Formula; System; Functional; Remark; Result
bare β-Si3N4(0001); reaction MeOH → OMe* + H* (dissociative adsorption), 1.50 nm² supercell; HSE06-D3(BJ)//r2SCAN+rVV10; -; "calculated gap of the thin slab with its surface states (before the step) 3.77 eV; highest occupied level of the slab (before the step, relative to vacuum) -6.76 eV; lowest unoccupied level of the slab (before the step, relative to vacuum) -2.99 eV; calculated gap of the thin slab with its surface states (with the products adsorbed) 3.32 eV"
Si(111), with one H on each top Si atom; etch step (*Si)GeH2Cl → *SiH + GeHCl(g) (GeHCl leaving), 1.15 nm² cell; HSE06-D3(BJ)//r2SCAN+rVV10; "its k-points omit Γ, so the gap may be too wide; the saddle covers only part of the step"; calculated gap of the thin slab with its surface states (at the transition state) 1.85 eV
α-cristobalite SiO2(101) surface with 4.9 single silanols/nm²; "etch step (*O)SiF3 + COF2(g) → *OCOF + SiF4(g) (COF2 breaking the last Si-O back bond; once the site has reacted with 2 HF), 1.63 nm² surface cell"; HSE06-D3(BJ)//r2SCAN+rVV10; -; "calculated gap of the thin slab with its surface states (before the step) 7.73 eV; highest occupied level of the slab (before the step, relative to vacuum) -9.20 eV; lowest unoccupied level of the slab (before the step, relative to vacuum) -1.47 eV; calculated gap of the thin slab with its surface states (at the transition state) 7.25 eV; calculated gap of the thin slab with its surface states (after the step, with any gaseous product gone) 7.72 eV; highest occupied level of the slab (after the step, with any gaseous product gone, relative to vacuum) -9.13 eV"